| crystal | space group | theory | remark | result |
|---|---|---|---|---|
| Co3NiCu2 | P-6m2 | PET-OMat-S (machine-learned potential) | - | G_VRH 74.62 GPa; isotropic Young's modulus in the Voigt–Reuss–Hill (VRH) scheme 195.8 GPa; second-order elastic constant C11 295.0 GPa; second-order elastic constant C12 139.4 GPa; second-order elastic constant C13 94.64 GPa; second-order elastic constant C33 317.4 GPa |
| MnNi3Ga2 | P-3m1 | PET-OMat-S (machine-learned potential) | - | G_VRH 36.59 GPa; isotropic Young's modulus in the Voigt–Reuss–Hill (VRH) scheme 101.5 GPa; second-order elastic constant C11 248.8 GPa; second-order elastic constant C12 116.8 GPa; second-order elastic constant C13 86.46 GPa; second-order elastic constant C33 269.6 GPa |
| Hf4Ti2Si3Ge | Cm | MACE-MPA-0 (machine-learned potential) | - | G_VRH 72.01 GPa; isotropic Young's modulus in the Voigt–Reuss–Hill (VRH) scheme 185.1 GPa; Γ-point frequency of the computational cell's topmost phonon branch 398.8 cm⁻¹; energy of mixing ΔE_mix (reference states: Hf2TiSi2 and Hf2TiGe2, both in space group C2/m) 15.65 meV/atom; isotropic Poisson ratio (VRH) 0.285; polycrystalline P-wave velocity 5.119 km s⁻¹ |
| Ru11Rh3 | P3m1 | MACE-MPA-0 (machine-learned potential) | - | G_VRH 192.2 GPa; isotropic Young's modulus in the Voigt–Reuss–Hill (VRH) scheme 484.2 GPa; second-order elastic constant C11 641.5 GPa; second-order elastic constant C12 203.7 GPa; second-order elastic constant C13 188.6 GPa; second-order elastic constant C33 582.9 GPa |
| LaY3Ni4O10 | Pm | r2SCAN meta-GGA | - | G_VRH 66.90 GPa; isotropic Young's modulus in the Voigt–Reuss–Hill (VRH) scheme 176.6 GPa; energy of mixing ΔE_mix (reference states: La2Ni2O5 and Y2Ni2O5, both in space group P42/m) 9.919 meV/atom; isotropic Poisson ratio (VRH) 0.320; polycrystalline P-wave velocity 6.362 km s⁻¹; transverse wave speed c_T in a polycrystalline solid 3.273 km s⁻¹ |
| CoNi2 | P-3m1 | PET-OMat-S (machine-learned potential) | - | G_VRH 98.07 GPa; isotropic Young's modulus in the Voigt–Reuss–Hill (VRH) scheme 251.8 GPa; second-order elastic constant C11 357.1 GPa; second-order elastic constant C12 130.3 GPa; second-order elastic constant C13 98.95 GPa; second-order elastic constant C33 379.4 GPa |
| Cd4HgS3Te2 | Cm | Stillinger-Weber (force field) | - | G_VRH 27.62 GPa; isotropic Young's modulus in the Voigt–Reuss–Hill (VRH) scheme 70.46 GPa; isotropic Poisson ratio (VRH) 0.276; polycrystalline P-wave velocity 3.884 km s⁻¹; transverse wave speed c_T in a polycrystalline solid 2.162 km s⁻¹; θ_D^el 235.6 K |
| Nb4Rh4AsP3 | Pm | PET-MAD-S 1.6 (machine-learned potential) | - | G_VRH 65.03 GPa; isotropic Young's modulus in the Voigt–Reuss–Hill (VRH) scheme 176.5 GPa; Γ-point frequency of the computational cell's topmost phonon branch 386.9 cm⁻¹; energy of mixing ΔE_mix (reference states: NbRhP and NbRhAs, both in space group Pnma) -2.288 meV/atom; isotropic Poisson ratio (VRH) 0.357; polycrystalline P-wave velocity 5.696 km s⁻¹ |
| Sr2InGa3S8 | P222 | PET-MAD-S 1.6 (machine-learned potential) | - | G_VRH 22.75 GPa; isotropic Young's modulus in the Voigt–Reuss–Hill (VRH) scheme 56.94 GPa; Γ-point frequency of the computational cell's topmost phonon branch 385.3 cm⁻¹; energy of mixing ΔE_mix (reference states: SrIn2S4 and SrGa2S4, both in space group I422) 8.229 meV/atom; isotropic Poisson ratio (VRH) 0.252; polycrystalline P-wave velocity 4.315 km s⁻¹ |
| Hf2FeIn | P4/mmm | MACE-MPA-0 (machine-learned potential) | - | G_VRH 32.45 GPa; isotropic Young's modulus in the Voigt–Reuss–Hill (VRH) scheme 88.77 GPa; second-order elastic constant C11 198.5 GPa; second-order elastic constant C12 58.36 GPa; second-order elastic constant C13 85.15 GPa; second-order elastic constant C33 155.3 GPa |
| TiMo2NbC4 | C2/m | PET-OMAD-S (machine-learned potential) | - | G_VRH 167.0 GPa; isotropic Young's modulus in the Voigt–Reuss–Hill (VRH) scheme 421.0 GPa; isotropic Poisson ratio (VRH) 0.260; polycrystalline P-wave velocity 8.197 km s⁻¹; transverse wave speed c_T in a polycrystalline solid 4.666 km s⁻¹; θ_D^el 709.6 K |
| Ag2SnSeTe2 | Cmc2_1 | GGA-PBEsol | - | G_VRH 12.44 GPa; isotropic Young's modulus in the Voigt–Reuss–Hill (VRH) scheme 34.29 GPa; isotropic Poisson ratio (VRH) 0.378; polycrystalline P-wave velocity 3.232 km s⁻¹; transverse wave speed c_T in a polycrystalline solid 1.432 km s⁻¹; θ_D^el 154.0 K |
| MgZnSi2O6 | C2/c | rigid-ion Morse (force field) | - | G_VRH 57.56 GPa; isotropic Young's modulus in the Voigt–Reuss–Hill (VRH) scheme 144.1 GPa; isotropic Poisson ratio (VRH) 0.251; polycrystalline P-wave velocity 6.923 km s⁻¹; transverse wave speed c_T in a polycrystalline solid 3.990 km s⁻¹; θ_D^el 591.2 K |
| ScFe4Ga4Al4 | I4/mmm | r2SCAN meta-GGA | doubtful | G_VRH 79.31 GPa; isotropic Young's modulus in the Voigt–Reuss–Hill (VRH) scheme 190.4 GPa; second-order elastic constant C11 248.8 GPa; second-order elastic constant C12 45.29 GPa; second-order elastic constant C13 38.13 GPa; second-order elastic constant C33 215.3 GPa |
| Mg2SnSiN4 | I-42m | PET-OMAD-S+D3(BJ) (machine-learned potential) | - | G_VRH 79.25 GPa; isotropic Young's modulus in the Voigt–Reuss–Hill (VRH) scheme 203.7 GPa; second-order elastic constant C11 214.2 GPa; second-order elastic constant C12 148.1 GPa; second-order elastic constant C13 116.4 GPa; second-order elastic constant C33 234.6 GPa |
| Ni2AuCu | I-4m2 | EAM (force field) | - | G_VRH 37.80 GPa; isotropic Young's modulus in the Voigt–Reuss–Hill (VRH) scheme 102.8 GPa; second-order elastic constant C11 147.4 GPa; second-order elastic constant C12 111.3 GPa; second-order elastic constant C13 109.5 GPa; second-order elastic constant C33 146.2 GPa |
| Ni2CuAl | I-4m2 | SevenNet-l3i5 (machine-learned potential) | - | G_VRH 53.23 GPa; isotropic Young's modulus in the Voigt–Reuss–Hill (VRH) scheme 145.9 GPa; second-order elastic constant C11 216.4 GPa; second-order elastic constant C12 181.1 GPa; second-order elastic constant C13 164.5 GPa; second-order elastic constant C33 237.4 GPa |
| Mn2ZnO6 | P-31m | PET-OMat-S (machine-learned potential) | - | G_VRH 61.73 GPa; isotropic Young's modulus in the Voigt–Reuss–Hill (VRH) scheme 160.4 GPa; second-order elastic constant C11 262.1 GPa; second-order elastic constant C12 111.1 GPa; second-order elastic constant C13 84.29 GPa; second-order elastic constant C33 161.8 GPa |
| Cd4Zn2Se5Te | Cm | PET-MAD-S 1.6 (machine-learned potential) | - | G_VRH 18.18 GPa; isotropic Young's modulus in the Voigt–Reuss–Hill (VRH) scheme 48.54 GPa; isotropic Poisson ratio (VRH) 0.335; polycrystalline P-wave velocity 3.648 km s⁻¹; transverse wave speed c_T in a polycrystalline solid 1.817 km s⁻¹; θ_D^el 200.6 K |
| Sr4RuGaO8 | Cmmm | SevenNet-l3i5 (machine-learned potential) | not the ground state | G_VRH 51.67 GPa; isotropic Young's modulus in the Voigt–Reuss–Hill (VRH) scheme 134.3 GPa; isotropic Poisson ratio (VRH) 0.300 |
| IrGa2 | P-62m | SevenNet-l3i5 (machine-learned potential) | - | G_VRH 23.11 GPa; isotropic Young's modulus in the Voigt–Reuss–Hill (VRH) scheme 66.09 GPa; second-order elastic constant C11 190.5 GPa; second-order elastic constant C12 161.1 GPa; second-order elastic constant C13 121.8 GPa; second-order elastic constant C33 222.0 GPa |
| Y2TaNbSe8 | C2 | MACE-MPA-0 (machine-learned potential) | - | G_VRH 10.29 GPa; isotropic Young's modulus in the Voigt–Reuss–Hill (VRH) scheme 28.85 GPa; Γ-point frequency of the computational cell's topmost phonon branch 208.9 cm⁻¹; energy of mixing ΔE_mix (reference states: YNbSe4 and YTaSe4, both in space group C2/c) 1.695 meV/atom; isotropic Poisson ratio (VRH) 0.402; polycrystalline P-wave velocity 3.255 km s⁻¹ |
| CaPdBN | P4/nmm | GGA-PBEsol | - | G_VRH 71.94 GPa; isotropic Young's modulus in the Voigt–Reuss–Hill (VRH) scheme 182.9 GPa; second-order elastic constant C11 203.4 GPa; second-order elastic constant C12 93.42 GPa; second-order elastic constant C13 83.38 GPa; second-order elastic constant C33 278.9 GPa |
| HfNb2WSi2 | Fmm2 | PET-OMAD-S (machine-learned potential) | - | G_VRH 80.26 GPa; isotropic Young's modulus in the Voigt–Reuss–Hill (VRH) scheme 208.3 GPa; isotropic Poisson ratio (VRH) 0.298; polycrystalline P-wave velocity 5.165 km s⁻¹; transverse wave speed c_T in a polycrystalline solid 2.773 km s⁻¹; θ_D^el 365.7 K |
| Al5Ga3P4As4 | Cm | PET-OMAD-S (machine-learned potential) | - | G_VRH 33.80 GPa; isotropic Young's modulus in the Voigt–Reuss–Hill (VRH) scheme 86.68 GPa; Γ-point frequency of the computational cell's topmost phonon branch 414.3 cm⁻¹; energy of mixing ΔE_mix (reference states: Ga2PAs and Al2PAs, both in space group P21/m) -8.289 meV/atom; isotropic Poisson ratio (VRH) 0.282; hardness (Vickers, empirical estimate) 5.103 GPa |
| Ti2RuSi2 | P4/mbm | PET-MAD-S 1.6 (machine-learned potential) | - | G_VRH 90.36 GPa; isotropic Young's modulus in the Voigt–Reuss–Hill (VRH) scheme 226.9 GPa; second-order elastic constant C11 271.9 GPa; second-order elastic constant C12 108.5 GPa; second-order elastic constant C13 116.8 GPa; second-order elastic constant C33 184.7 GPa |
| Ni3Sn2 | R-3m | SevenNet-l3i5 (machine-learned potential) | - | G_VRH 38.32 GPa; isotropic Young's modulus in the Voigt–Reuss–Hill (VRH) scheme 103.7 GPa; second-order elastic constant C11 178.7 GPa; second-order elastic constant C12 106.7 GPa; second-order elastic constant C13 77.49 GPa; second-order elastic constant C33 176.2 GPa |
| VMoSi4 | Cmme | PET-OMat-S (machine-learned potential) | - | G_VRH 139.5 GPa; isotropic Young's modulus in the Voigt–Reuss–Hill (VRH) scheme 335.1 GPa; Γ-point frequency of the computational cell's topmost phonon branch 414.1 cm⁻¹; isotropic Poisson ratio (VRH) 0.201; polycrystalline P-wave velocity 8.297 km s⁻¹; transverse wave speed c_T in a polycrystalline solid 5.076 km s⁻¹ |
| Al4HfZr2C6 | R-3m | PET-OMAD-S (machine-learned potential) | - | G_VRH 129.0 GPa; isotropic Young's modulus in the Voigt–Reuss–Hill (VRH) scheme 316.3 GPa; second-order elastic constant C11 373.1 GPa; second-order elastic constant C12 128.0 GPa; second-order elastic constant C13 93.66 GPa; second-order elastic constant C33 358.8 GPa |
| Zn3CuO4 | Pm-3m | SevenNet-l3i5 (machine-learned potential) | - | G_VRH 54.47 GPa; isotropic Young's modulus in the Voigt–Reuss–Hill (VRH) scheme 147.6 GPa; Γ-point frequency of the computational cell's topmost phonon branch 425.6 cm⁻¹; isotropic Poisson ratio (VRH) 0.355; polycrystalline P-wave velocity 6.006 km s⁻¹; transverse wave speed c_T in a polycrystalline solid 2.849 km s⁻¹ |
| Zr2PdSi2 | Immm | SevenNet-0 (machine-learned potential) | - | G_VRH 57.02 GPa; isotropic Young's modulus in the Voigt–Reuss–Hill (VRH) scheme 152.5 GPa; isotropic Poisson ratio (VRH) 0.338; polycrystalline P-wave velocity 5.903 km s⁻¹; transverse wave speed c_T in a polycrystalline solid 2.923 km s⁻¹; θ_D^el 378.6 K |
| ZnCd5Se3Te3 | Pm | Stillinger-Weber (force field) | - | G_VRH 24.43 GPa; isotropic Young's modulus in the Voigt–Reuss–Hill (VRH) scheme 62.96 GPa; isotropic Poisson ratio (VRH) 0.289; polycrystalline P-wave velocity 3.765 km s⁻¹; transverse wave speed c_T in a polycrystalline solid 2.052 km s⁻¹; θ_D^el 219.9 K |